Simulation summary

Compound  Symmetry  System  Method  Remark  Result
Zr2CO(10-11) slab  R-3m, rhombohedral  outermost layer half a layer of O, subsurface Zr  DFT-r2SCAN  -  outward relaxation of surface O atoms relative to the slab center -0.29 Å
ternary skutterudite Rh2Ge3Se3(11-20) slab  -  outermost layer Se, subsurface Ge  DFT-r2SCAN  -  workfunction 4.83 eV
digallium pentatelluride (Ga2Te5)  I4/m, tetragonal  point defect Se_Te, Wyckoff site 8h, x = 0.19, y = 0.33, z = 0, growth conditions giving the lowest defect formation energy  r2SCAN+rVV10 with HSE06 band edges  -  formation energy ΔE_f with the Fermi level at the center of the bandgap 0.16 eV
Hf0.259Zr0.741Se2  P-3m1  random alloy  DFT-HSE06  -  calculated VBM–CBM gap 1.00 eV
Ba3P2Se8  P21/c, monoclinic  point defect Ba_i  r2SCAN+rVV10 with HSE06 band edges  further charges may be stable  (0/+2) thermodynamic transition level above the valence band edge 1.22 eV; (0/+2) thermodynamic transition level below the conduction band edge 0.82 eV
K2LiAlH6  R-3m  K on Li's site  r2SCAN with HSE06 band edges  -  (0/+2) thermodynamic transition level above the valence band edge 0.85 eV; (0/+2) thermodynamic transition level below the conduction band edge 2.84 eV
niobium ditelluride (NbTe2)  P63/mmc, hexagonal  layer: kind 1 of 2  r2SCAN+rVV10  -  vertical distance between the top and bottom atoms of a layer 3.65 Å; relaxation strain of the exfoliated layer -0.5 %; interlayer d-spacing of the bulk 6.89 Å; closest interlayer contact distance 3.90 Å
ScSiSe3  R-3, rhombohedral  single Sc ↔ Si site swap, charge: 0  r2SCAN+rVV10  ends as another defect, in which an exchanged atom lies far from the site that it was given  E_f (close antisite pair) 2.50 eV
CaBi2O4(11-1) slab  C2/c, monoclinic  outermost layer O, subsurface Bi, BiO, 2 O, O and Bi  DFT-r2SCAN  -  E_SS − E_V (filled surface states) 0.13 eV; isotropic part of the surface stress tensor (positive for tension) 0.0 N/m
rhombohedral trinickel diselenide(11-20) slab  -  outermost layer 2 Se, subsurface 2 Ni and, on the other side, outermost layer Ni, subsurface 2 Ni  DFT-r2SCAN  -  γ_avg 1.08 J/m^2; mean surface stress (f_xx + f_yy)/2 (tension positive) 0.3 N/m
orthorhombic yttrium fluoride  -  Ag_i migration, q=+1  DFT-HSE06  -  migration barrier height along [0 1 0] 0.58 eV
RbNa2TmF6  R3, rhombohedral  small electron polaron  DFT-r2SCAN  no self-trapped carrier was found  stabilisation energy of the self-trapped state 0.00 eV
Ba4Cu3Ge20(100) slab  Pm-3n, cubic  outermost layer Ba3Cu2Ge4, subsurface 2 Ge and, on the other side, outermost layer 2 Ge, subsurface 6 Ge  DFT-r2SCAN  -  γ_avg 0.88 J/m^2; mean surface stress (f_xx + f_yy)/2 (tension positive) -0.2 N/m
PbNiF6(10-11) slab  R-3, rhombohedral  outermost layer half a layer of Ni, subsurface F  r2SCAN+U  -  isotropic part of the surface stress tensor (positive for tension) -0.2 N/m
molybdenite (molybdenum disulfide)  P63/mmc, hexagonal  point defect Cl_S  DFT-HSE06  further charges may be stable; The perfect crystal gains by a distortion that a defect or a carrier set off in another calculation, so it is probably unstable at 0 K, and these numbers are for the undistorted form  ZPL position for hole capture by a center of charge 0 0.91 eV; relaxation energy for hole capture in charge state 0 0.26 eV; average phonon energy ⟨ħω⟩ for hole trapping at a defect of charge 0 29 meV; Huang–Rhys factor (lower bound) for hole capture in the 0 charge state 9.1; ΔE_b (classical, nonradiative hole capture, q = 0) 0.39 eV; luminescence peak if a centre of charge 0 captures a hole radiatively 0.64 eV
BN  -  Br migration by the interstitial mechanism, hexagonal, charge -1  DFT-r2SCAN  this method missed its lab check  (0 0 1) in-plane migration barrier 0.17 eV
diopside-type CaMgGe2O6  -  point defect V_Ca  r2SCAN with HSE06 band edges  -  ZPL (e⁻ capture at q = -1) 3.06 eV; relaxation energy for electron capture in charge state -1 1.29 eV; mean energy of the phonons coupled to electron capture by a center of charge -1 63 meV; Huang–Rhys factor (lower bound) for electron capture in the -1 charge state 20.6; classical energy barrier to non-radiative electron capture by the defect in charge state -1 0.61 eV; photoluminescence peak energy for radiative recombination of a conduction-band electron with the defect in charge state -1 1.77 eV
AgAuO2  P21/c  O vacancy  r2SCAN with HSE06 band edges  -  ZPL position for hole capture by a center of charge -1 1.43 eV; relaxation energy for hole capture in charge state -1 0.25 eV; average phonon energy ⟨ħω⟩ for hole trapping at a defect of charge -1 33 meV; ΔE_b (classical, nonradiative hole capture, q = -1) 1.38 eV; luminescence peak if a centre of charge -1 captures a hole radiatively 1.18 eV; spectral width of the emission at T = 300 K (h⁺ capture, initial q = -1) 0.29 eV
Mg2Ir2Ge(101) slab  Immm, orthorhombic  outermost layer half a layer of Ge, subsurface Mg  DFT-r2SCAN  -  workfunction 4.13 eV
xenotime-type scandium arsenate  -  point defect F_O  r2SCAN with HSE06 band edges  -  ZPL position for hole capture by a center of charge -1 3.33 eV; relaxation energy for hole capture in charge state -1 1.39 eV; average phonon energy ⟨ħω⟩ for hole trapping at a defect of charge -1 57 meV; Huang–Rhys factor (lower bound) for hole capture in the -1 charge state 24.3; ΔE_b (classical, nonradiative hole capture, q = -1) 0.68 eV; luminescence peak if a centre of charge -1 captures a hole radiatively 1.94 eV
CdSiAsP  Cc  Cd vacancy  DD-RSH-CAM  further charges may be stable  (+2/+3) thermodynamic transition level above the valence band edge 0.07 eV; (+2/+3) thermodynamic transition level below the conduction band edge 1.77 eV; (−1/+2) thermodynamic transition level above the valence band edge 0.15 eV; (−1/+2) thermodynamic transition level below the conduction band edge 1.69 eV; (−2/−1) thermodynamic transition level above the valence band edge 0.46 eV; (−2/−1) thermodynamic transition level below the conduction band edge 1.38 eV
alpha-zinc thioaluminate  -  point defect F_S  DFT-HSE06  further charges may be stable  (−1/+1) thermodynamic transition level above the valence band edge 3.24 eV; (−1/+1) thermodynamic transition level below the conduction band edge 0.19 eV
wurtzite gallium nitride  P63mc, hexagonal  point defect Sn_Ga  DD-RSH-CAM  further charges may be stable  (0/+1) thermodynamic transition level above the valence band edge 3.60 eV; (0/+1) thermodynamic transition level below the conduction band edge 0.03 eV
La2OSeF2(10-14) slab  R-3m, rhombohedral  outermost layer F, subsurface La, from the bulk band edges  DFT-r2SCAN  -  electron affinity χ 2.21 eV